Simulation summary

Q: What does PBEsol on rescaled r2SCAN geometries give for an unsupported nanowire of diameter 0.92 nm with its axis along [100], made of Al3Ru2 (I4/mmm, no. 139) (15 atoms per unit cell, composition Al9Ru6)?
A: The N(E_F) is 0.424 states/(eV atom).